In the lab, MnFe2O4 (Fd-3m) shows a linear thermal expansion coefficient of 12.5 10⁻⁶/K (spinel, mean value).
Q: What does r²SCAN+U+rVV10, quasi-harmonic to first order give for jacobsite (MnFe2O4)?
A: The average linear thermal expansion coefficient at 300 K (r2SCAN+U) is 6.0 ppm/K, the r²SCAN+U average coefficient of linear thermal expansion between 300 and 1000 K is 7.4 ppm/K, the average Grüneisen parameter at 300 K (r2SCAN+U) is 1.05 and the isochoric thermal pressure coefficient γV at 300 K from r2SCAN with a Hubbard U correction is 3.07 MPa/K.

Q: What does r²SCAN+U, quasi-harmonic to first order give for double perovskite Ba2NiMoO6?
A: The average linear thermal expansion coefficient at 300 K (r2SCAN+U) is 10.7 ppm/K, the r²SCAN+U average coefficient of linear thermal expansion between 300 and 1000 K is 11.9 ppm/K, the average Grüneisen parameter at 300 K (r2SCAN+U) is 1.77 and the isochoric thermal pressure coefficient γV at 300 K from r2SCAN with a Hubbard U correction is 4.49 MPa/K.

Task: estimate the r²SCAN+U, quasi-harmonic to first order result for Mg2FeF6 (P42/mnm).
Answer: average linear thermal expansion coefficient at 300 K (r2SCAN+U) 8.7 ppm/K, r²SCAN+U average coefficient of linear thermal expansion between 300 and 1000 K 10.7 ppm/K, average Grüneisen parameter at 300 K (r2SCAN+U) 0.89 and isochoric thermal pressure coefficient γV at 300 K from r2SCAN with a Hubbard U correction 2.69 MPa/K